Simulation summary

| formula | case | theory | remark | r‡(Ta–O) for the reacting atoms [Å] | r‡(N–Si) for the reacting atoms [Å] | r‡(Ta–N) for the reacting atoms [Å] | r‡(O–Si) for the reacting atoms [Å] |
|---|---|---|---|---|---|---|---|
| amorphous SiO2 with 4.1 OH/nm² | reaction [C2H3O2]* + Ta(NMe2)5 → NMe2* + [C2H3O2]Ta(NMe2)4 (Ta(NMe2)5 = pentakis(dimethylamido)tantalum) at a full inhibitor layer of acetic acid (bound by AcOH + OH* → C2H3O2* + H2O; 3.4 per nm²), less one molecule per cell,, slab cell with a surface area of 1.45 nm² | r²SCAN+rVV10 | an unconfirmed saddle; one patch of a glass that a learned potential made; the slab has a lower form | 2.14 | 1.84 | 2.44 | 2.43 |